According to DFT (PBEsol), Y3BO (#12) has a formation energy of -1.25 eV per atom.